When tetragonal FeTaO4 (I-4m2, No. 119) is calculated with r²SCAN, the total magnetic moment per atom is 0.00 μ_B/atom.
When CaNi2Sn2O7 (I4/mmm) is calculated with LDA (remark: not the ground state), the total magnetic moment per atom is 0.29 μ_B/atom.
We ran rVV10 on monoclinic Co5Ir (C2/m, No. 12) and found that its total magnetic moment per atom is 1.29 μ_B/atom.
We ran PBEsol+SOC on orthorhombic CaFe2O3 (Immm, No. 71) and found that its total magnetic moment per atom is 1.33 μ_B/atom.
We ran r²SCAN on tetragonal Sr2TiRuO6 (I4/m, No. 87) and found that its total magnetic moment per atom is 0.20 μ_B/atom.
When La2Co5NiCu4 (Cmmm) is calculated with WC, the total magnetic moment per atom is 0.53 μ_B/atom.
We ran GGA-PBEsol on tetragonal YCo2SiAs (I4mm, No. 107) and found that its total magnetic moment per atom is 0.15 μ_B/atom.
When MgCo2Al3 (P4/mmm) (on the lattice of MgRu2Al3) is calculated with r²SCAN, the total magnetic moment per atom is 0.22 μ_B/atom.
We ran MS1 on cubic ErAu5 (F-43m, No. 216) and found that its total magnetic moment per atom is 0.46 μ_B/atom.
When rhombohedral Sr3NiO4 (R-3c, No. 167) is calculated with HSE, the total magnetic moment per atom is 0.25 μ_B/atom.
We ran DD-PBE0 on orthorhombic Cu2MnZrS4 (Fmm2, No. 42) and found that its total magnetic moment per atom is 0.00 μ_B/atom.
When Cu3Au-type MnNi3 (-1.6% isotropic strain within the (001) plane) is calculated with r²SCAN, the total magnetic moment per atom is 1.38 μ_B/atom. As measured, unstrained Ni0.75Mn0.25 (Pm-3m) has a saturation moment per atom of 1.02 μB (atomically ordered).